When an In atom (neighbours O at 2.06, 2.07, 2.17, 2.18, 2.32 and 2.42 Å; nearest metal Zn at 2.97 Å; 7.2 Å from the defect) at an O vacancy holding one H (charge 0; as H on metal; the missing O was bonded to 2 Ga and 1 Zn; nearest metals Ga at 1.7 Å, Zn at 2.0 Å, Ga at 2.3 Å, Zn at 3.0 Å and Zn at 3.4 Å) in low-density a-InGaZnO4 model with ρ = 5.24 g·cm⁻³ is calculated with HSE06 on r2SCAN geometries (remark: a learned potential made the glass; it may ionize in a larger cell; this form is never the stable one in HSE06), the net s spin on the atom (in its PAW sphere) is 0.002 electrons, the net p spin on the atom (in its PAW sphere) is 0.001 electrons and the net d spin on the atom (in its PAW sphere) is 0.000 electrons.